First-principles data

Q: What does HSE06 give for RbKAu4As2 [I-4]?
A: The computed Eg^dir is 1.08 eV, the computed E_gap with SO coupling is 0.78 eV and the computed lowest direct bandgap including spin-orbit interaction is 0.95 eV.

Task: estimate the r2SCAN+rVV10 result for Sn2PaK3S6 [C2/m, no. 12].
Answer: heat of formation -1.34 eV atom⁻¹